Calculated properties

[r2SCAN+SOC] MgVCo2 (P4/mmm): magnetic anisotropy constant = -0.42 MJ/m³, magnetic anisotropy energy = -0.069 meV per magnetic atom
[r2SCAN+SOC] MnTi₂ (Cmcm, #63): magnetic anisotropy constant = 0.036 MJ/m³, magnetic anisotropy energy = 0.0098 meV per magnetic atom
[r2SCAN+SOC] FeMn₃Y₂Ge₄ (P4̄m2, #115): magnetic anisotropy constant = 0.19 MJ/m³, magnetic anisotropy energy = 0.051 meV per magnetic atom, magnetic anisotropy field = 1.2 T, magnetic hardness parameter = 1.29, bound on the energy product = 28 kJ/m³
[r2SCAN+SOC] Ga₂Ir₂NiMnTi₂ (P4̄m2, #115): magnetic anisotropy constant = 0.79 MJ/m³, magnetic anisotropy energy = 0.28 meV per magnetic atom, magnetic anisotropy field = 7.4 T, magnetic hardness parameter = 3.71, bound on the energy product = 14 kJ/m³
[r2SCAN+SOC] Zn₈Fe₄Sc (I4/mmm, #139): magnetic anisotropy constant = -0.55 MJ/m³, magnetic anisotropy energy = -0.16 meV per magnetic atom
[r2SCAN+SOC] Ni₆GeTe₂ (I4mm, #107): magnetic anisotropy constant = 0.0004 MJ/m³, magnetic anisotropy energy = 0.0002 meV per magnetic atom
[r2SCAN+SOC] CrBaRbH₆ (F4̄3m, #216): magnetic anisotropy constant = -0.0077 MJ/m³, magnetic anisotropy energy = -0.0066 meV per magnetic atom
[r2SCAN+SOC] IrFe₁₄Ge (Cmmm, #65): magnetic anisotropy constant = 0.85 MJ/m³, magnetic anisotropy energy = 0.073 meV per magnetic atom, magnetic anisotropy field = 0.93 T, magnetic hardness parameter = 0.45, bound on the energy product = 1013 kJ/m³
[r2SCAN+SOC] Fe5Co (P2/m): magnetic anisotropy constant = 0.10 MJ/m³, magnetic anisotropy energy = 0.0075 meV per magnetic atom, magnetic anisotropy field = 0.10 T, magnetic hardness parameter = 0.14, bound on the energy product = 199 kJ/m³
[r2SCAN+SOC] Ga₂Ir₂Co₂MnTi (P4̄m2, #115): magnetic anisotropy constant = 0.12 MJ/m³, magnetic anisotropy energy = 0.026 meV per magnetic atom
[r2SCAN+SOC] CuNi₈Ca₃ (R3̄m, #166): magnetic anisotropy constant = 0.22 MJ/m³, magnetic anisotropy energy = 0.030 meV per magnetic atom
[r2SCAN+SOC] CrBeCsSe₃ (Cmcm, #63): magnetic anisotropy constant = 0.024 MJ/m³, magnetic anisotropy energy = 0.022 meV per magnetic atom
[r2SCAN+SOC] PtV₂N (P6₃/mmc, #194): magnetic anisotropy constant = 1.37 MJ/m³, magnetic anisotropy energy = 0.20 meV per magnetic atom
[r2SCAN+SOC] Al₄Co₅Mg (P4/mmm, #123): magnetic anisotropy constant = 0.20 MJ/m³, magnetic anisotropy energy = 0.048 meV per magnetic atom
[r2SCAN+SOC] IrCoMn₆ (Amm2, #38): magnetic anisotropy constant = 1.51 MJ/m³, magnetic anisotropy energy = 0.15 meV per magnetic atom, magnetic anisotropy field = 4.1 T, magnetic hardness parameter = 1.48, bound on the energy product = 172 kJ/m³
[r2SCAN+SOC] FeMn₂Ge (P4/mmm, #123): magnetic anisotropy constant = 0.15 MJ/m³, magnetic anisotropy energy = 0.016 meV per magnetic atom